DFT results

## Ti5CoAs2 [I4/mcm, no. 140]
r²SCAN results
μ0M: 0.17 T
spin polarization at EF: 7 %